DFT results

Compound, Symmetry, Functional, Remark, Enthalpy of mixing ΔH_mix from the C2/m end members Pb₃Sn₂S₅ and Pb₃Sn₂Se₅ [meV/atom]
Pb₃Sn₂Se₄S, Cm, LAK, doubtful: it includes the strain energy of another functional's geometry, -8.585